Computed values

According to r2SCAN, TaRuPt4 (F-43m) has a net magnetization of 0.25 μB per atom.

According to LDA, Zr4Si2CN (P-3m1, trigonal) has a density of states within about 0.2 eV of the Fermi energy of 0.384 states/eV per atom.

At the r2SCAN level, Pt2ZrHfS8 (C2/m, monoclinic) (remark: doubtful: it includes the strain energy of another functional's geometry) shows a ΔE_mix vs. P-3m1 HfPtS4 and P-3m1 ZrPtS4 of 0.237 meV/atom.

Measurements on unstrained HfSiO4 (amorphous) find a band gap of 6.0 eV. At the HSE06 level, hafnon (hafnium orthosilicate) (uniaxially strained by +1.5% along [001]) shows a calculated energy band gap of 7.21 eV.